Simulation summary

When Li3TaS4 in P-43m is calculated with r2SCAN+rVV10, the density is 2.54 g/cm³, the energy above competing phases is 101 meV/atom and the cohesive energy is 4.48 eV/atom.

We ran r2SCAN+rVV10 on LiSO3F in C2/m and found that its density is 2.41 g/cm³, its energy above competing phases is -33 meV/atom and its cohesive energy is 4.31 eV/atom.

When Rb2AgAsCl6 in I4/m is calculated with r2SCAN+rVV10, the density is 3.52 g/cm³ and the cohesive energy is 3.02 eV/atom.

We ran r2SCAN on YAlSi in Cmcm and found that its density is 4.07 g/cm³, its energy above competing phases is -12 meV/atom, its cohesive energy is 4.80 eV/atom and its states at Fermi level is 0.28 per eV per atom.

We ran r2SCAN on HoCuSnCl6 in P3 and found that its density is 3.74 g/cm³ and its energy above competing phases is 41 meV/atom.

We ran r2SCAN+rVV10 on Zr3Sb in I-42m and found that its density is 7.17 g/cm³, its energy above competing phases is 25 meV/atom, its cohesive energy is 5.75 eV/atom and its states at Fermi level is 0.77 per eV per atom.

We ran r2SCAN+rVV10 on CsInBr3 in P2_1/c and found that its density is 4.39 g/cm³, its energy above competing phases is 21 meV/atom and its cohesive energy is 2.99 eV/atom.

We ran r2SCAN on AuGa in P2_13 and found that its density is 11.66 g/cm³, its energy above competing phases is 102 meV/atom, its cohesive energy is 3.25 eV/atom and its states at Fermi level is 0.28 per eV per atom.

When Sc3Ni2PtBi3 in I-4m2 is calculated with r2SCAN+rVV10, the density is 9.58 g/cm³, the energy above competing phases is 12 meV/atom and the cohesive energy is 4.84 eV/atom.

When potassium hexabromopalladate(IV) in I4/m is calculated with r2SCAN+rVV10, the density is 4.21 g/cm³ and the cohesive energy is 2.80 eV/atom.

When CuZn2InO4 in P-3m1 is calculated with r2SCAN, the density is 6.11 g/cm³, the energy above competing phases is -1 meV/atom and the cohesive energy is 4.07 eV/atom.

When Pd5AgSe in P4/mmm is calculated with r2SCAN+rVV10, the density is 10.69 g/cm³, the energy above competing phases is 9 meV/atom, the cohesive energy is 4.15 eV/atom and the states at Fermi level is 0.39 per eV per atom.

We ran rev-vdW-DF2 on PbGeBr2Cl2 in P2_1/m and found that its density is 4.93 g/cm³ and its energy above competing phases is 23 meV/atom.

We ran r2SCAN on Ba2CaTeO6 in Fm-3m and found that its density is 6.03 g/cm³, its energy above competing phases is -104 meV/atom and its cohesive energy is 5.18 eV/atom. As measured, Ba2CaTeO6 (Fm-3m) has a density of 6.04 g/cm³ (perovskite-type, X-ray density).

We ran PBE on Ac2MgTl in Fm-3m and found that its density is 8.06 g/cm³, its energy above competing phases is 27 meV/atom, its cohesive energy is 2.94 eV/atom and its states at Fermi level is 1.10 per eV per atom.

When PdSnS in Pmn21 is calculated with r2SCAN+rVV10, the density is 7.16 g/cm³, the cohesive energy is 4.21 eV/atom and the states at Fermi level is 0.102 per eV per atom.